First-principles data

beta′-molybdenum trioxide (P2_1/c, No. 14) by r²SCAN → electron polaron binding energy 159 meV